First-principles data

[harmonic transition-state theory on r2SCAN+rVV10//rev-vdW-DF2] CH3C(O)NCH2* + O* → CH3C(O)NCH* + OH* step on the (10-15) surface of Ru (remark: the same calculation in rev-vdW-DF2 missed its lab check on barriers): 200 °C forward rate constant per site at unit coverages, log10(k/s⁻¹) = -3.2, 300 °C forward rate constant per site at unit coverages, log10(k/s⁻¹) = -0.5, 400 °C forward rate constant per site at unit coverages, log10(k/s⁻¹) = 1.5, log₁₀(k_−1/s⁻¹), reverse step, per site with θ = 1 for each reacting adsorbate, T = 300 °C = 3.0
[harmonic transition-state theory on optB88-vdW//rev-vdW-DF2] *BHBr2 → *BBr2 + *H over Mo(111) (remark: the same calculation in rev-vdW-DF2 missed its lab check on barriers; only an estimate, as no saddle converged; a reactant or product has no intact minimum; further bonds break past the saddle): decadic logarithm of the forward rate coefficient in s⁻¹ at 200 °C = 5.9, decadic logarithm of the forward rate coefficient in s⁻¹ at 300 °C = 7.2, decadic logarithm of the forward rate coefficient in s⁻¹ at 400 °C = 8.1, log10 of the reactive uptake coefficient per gas-surface collision at T = 300 °C = 0.0
[harmonic transition-state theory on r2SCAN+rVV10//rev-vdW-DF2] the reaction CH2CCCHCHCH* + O* → CH2CCCHCHC* + OH* on Rh(211) (remark: the same calculation in rev-vdW-DF2 missed its lab check on barriers; the slab's lower magnetic state isn't used): 200 °C forward rate constant per site at unit coverages, log10(k/s⁻¹) = 1.3, 300 °C forward rate constant per site at unit coverages, log10(k/s⁻¹) = 3.3, 400 °C forward rate constant per site at unit coverages, log10(k/s⁻¹) = 4.7, log₁₀(k_−1/s⁻¹), reverse step, per site with θ = 1 for each reacting adsorbate, T = 300 °C = -1.3
[harmonic transition-state theory on RPBE//rev-vdW-DF2] the reaction CHOH* → COH* + H* on Ir(211): decadic logarithm of the forward rate coefficient in s⁻¹ at 200 °C = 9.5, decadic logarithm of the forward rate coefficient in s⁻¹ at 300 °C = 10.1, decadic logarithm of the forward rate coefficient in s⁻¹ at 400 °C = 10.6, log₁₀(k_−1/s⁻¹), reverse step, per site with θ = 1 for each reacting adsorbate, T = 300 °C = 4.3